We ran r2SCAN on Ca2Zn2P3 (C2/m) and found that its magnetic moment is 0.00 μ_B/atom.

We ran r²SCAN+U on Ruddlesden-Popper Fe₂Sr₃O₆ (#139) and found that its magnetic moment is 0.00 μ_B/atom.

We ran r2SCAN on Bi3InS6 (R3m) and found that its magnetic moment is 0.00 μ_B/atom.

When YbAgGe (P-62m) is calculated with r2SCAN (remark: the magnetic order is undecided), the magnetic moment is 0.14 μ_B/atom.

When Zn32O16TeSe15 (I-4) is calculated with r²SCANh, the magnetic moment is 0.00 μ_B/atom.

We ran r2SCAN on Cu₂Y₇Te₂ (#44) (remark: the magnetic order is undecided) and found that its magnetic moment is 0.00 μ_B/atom.

We ran r²SCAN+rVV10 on Cu2HgSnSe4 (I-4) and found that its magnetic moment is 0.00 μ_B/atom.

We ran r²SCAN+U on K2Cr4O13 (Pc) and found that its magnetic moment is 0.00 μ_B/atom.